First-principles data

Task: estimate the LAK on r²SCAN geometries result for Y-doped β-Ga2O3 (C2/m, 1.67% of Ga sites substituted, 6.3×10²⁰ cm⁻³) (dopants: neutral and periodic, site neighbors: 6 O, lattice: undoped r2SCAN, SOC: off) (remark: not checked against measurements).
Answer: VBM shift upon doping, with host-core alignment -0.007 eV, remaining spectral weight at the top of the valence band 98 %, proportion of the VBM wavefunction residing on Y 0.2 %, shift of the conduction band minimum on doping, referenced to the host atomic cores 0.063 eV, unfolded spectral weight of the conduction band minimum 97 % and CBM weight on Y 0.4 %

Task: estimate the HISS + one-dimensional multiphonon theory with HSE06 coupling result for interstitial Cr adjacent to substitutional B in diamond cubic elemental silicon (Fd-3m) (M_tot = 4 μ_B at q = +1, M_tot = 5 μ_B at q = 0) (remark: from an extrapolated curve; such values missed their lab check badly, and real capture can be far faster).
Answer: hole capture cross-section σp at 300 K via direct multiphonon emission, defect charge q = 0 before capture 8.7e-17 cm²

Task: estimate the transition-state theory on PBEsol result for a single Ti adatom at a close-packed step on vicinal V(110) (remark: the same calculation in r2SCAN+rVV10 missed its lab check on barriers).
Answer: rate constant k(25 °C) per path for terrace hops 1.6e+10 s⁻¹, rate constant k(100 °C) per path for terrace hops 4.7e+10 s⁻¹ and rate constant k(250 °C) per path for terrace hops 1.6e+11 s⁻¹

Q: What does HSE06 on r²SCAN geometries give for an O atom (bonded to 3 In; to 3 In and 1 Ga without the defect; 2.78 Å from the defect) at an O vacancy (charge +2; the missing O was bonded to 1 In and 2 Ga; nearest metals Ga at 1.9 Å, In at 2.0 Å, Ga at 2.2 Å, In at 2.9 Å and Ga at 3.6 Å) in amorphous In-Ga-Zn oxide (In:Ga:Zn = 2:3:1) (remark: such values missed their lab check; a learned potential made the glass; includes a lasting rearrangement of the glass)?
A: The oxygen-17 quadrupolar coupling C_Q is 3.77 MHz.

Task: estimate the PBEsol ΔSCF on r²SCAN geometries result for an O atom (bonded to 1 Al at 2.06 Å and 3 Hf at 2.08 to 2.23 Å; bonded to the added Al; 4.4 Å into the monoclinic HfO2(010) from the electrode's outer plane) at Al on Hf's site (3.3 Å into the monoclinic HfO2(010) from the electrode's outer plane) in a stack of Mo(110)/m-HfO2(010)/Mo(110) MIM structure with 5.6 added oxygen atoms per nm² (remark: atoms' shifts narrowly missed their lab check; one small model of the interface; atoms move off their sites; the oxide's binding energies are probably too high).
Answer: O 1s CEBE (zero at EF, scale calibrated to one measured line) 531.28 eV

Q: What does HSE06 on r²SCAN geometries give for an O atom (bonded to 1 Ga and 2 Zn; 3.89 Å from the defect) at an O vacancy (charge 0; the missing O was bonded to 1 In, 1 Ga and 1 Zn; nearest metals In at 2.3 Å, Zn at 2.3 Å, Ga at 2.6 Å, Ga at 2.6 Å and Zn at 3.2 Å) in amorphous oxide with a metal composition of In:Ga:Zn = 1:4:1 (remark: such values missed their lab check; a learned potential made the glass; it may ionize in a larger cell; includes a lasting rearrangement of the glass)?
A: The oxygen-17 quadrupolar coupling C_Q is -4.48 MHz.

Task: estimate the DFT-PBEsol result for randomly distributed F_Rh substitutional defects in Rh (elemental rhodium) (Fm-3m) (c = 5.8/100 per lattice site) (remark: many defects may have changed form on relaxing).
Answer: typical F–F NN distance 2.55 Å, typical dNN(F→Rh) 2.21 Å and typical Rh–Rh NN distance 2.63 Å

Q: What does DFT (r2SCAN) give for a Σ7 (321)[-111] symmetric tilt boundary in fcc Al doped substitutionally with Ga (GB area per Ga atom 0.30 nm², pulled perpendicular to the GB at 0 K with Poisson contraction suppressed, GBs spaced 14 Å apart in a 52-site bicrystal of minimum transverse size 4.9 Å) (remark: not checked against measurements; a rearranged structure's, as its atoms slid first; usually a few % past an instability)?
A: The theoretical strength σth (maximum normal stress in tension) is 9.1 GPa.

Q: What does DFT (r2SCAN) give for a Ga atom (bonded to 4 O; 3.16 Å from the defect) at an O vacancy holding one H (charge +1; as H on metal; the missing O was bonded to 2 Ga and 1 Zn; nearest metals Ga at 1.5 Å, Ga at 2.1 Å, Zn at 2.3 Å, Ga at 3.3 Å and Ga at 3.4 Å) in amorphous ternary oxide containing gallium and zinc in a mole ratio of 1 to 1 (remark: not checked against measurements; a learned potential made the glass; without the cell's charged background, about 0.2 eV higher per unit of positive charge; with the core hole its sign may differ)?
A: The Ga 1s binding energy shift in the initial-state approximation, relative to the Ga mean in the pristine film is 0.00 eV and the Ga 1s binding energy shift in the initial-state approximation, relative to the same atom without the defect is 0.01 eV.

Q: What does DFT-PBEsol give for planar-constrained hexagonal h-AlN doped with Hf on 6.25% of cation sites and charge-balanced by 2.08% cation vacancies (0% biaxial strain relative to the wurtzite phase's (0001) plane, one Al44Hf3N48 SQS cell) (remark: not checked against measurements)?
A: The cell length a is 3.147 Å and the lattice parameter c is 4.479 Å.

Task: estimate the DFT (r2SCAN) result for a substitutional Y impurity at the Al site in Ti2AlC (P63/mmc).
Answer: Bader charge on Y 0.74 e, local magnetic moment on Y 0 μ_B, defect relaxation volume 8.7 Å^3, closest Y-Ti contact 2.95 Å and closest Y-Al contact 3.14 Å

Q: What does DFT (r2SCAN) give for an In atom (bonded to 6 O; 3.38 Å from the defect) at interstitial H (charge -1; as a hydroxyl; nearest metals In at 2.4 Å, In at 2.7 Å, In at 2.8 Å, Ga at 2.9 Å and In at 3.4 Å) in amorphous In-Ga-Zn oxide (In:Ga:Zn = 10:1:1) (remark: such values missed their lab check, which had only other elements; a learned potential made the glass; the structure isn't a minimum in HSE06; it may ionize in a larger cell; metals trap two of the electrons, and in HSE06 such forms are almost never as stable as charge +1; includes a lasting rearrangement of the glass)?
A: The indium-115 quadrupolar coupling C_Q is -303 MHz and the EFG asymmetry parameter η is 0.50.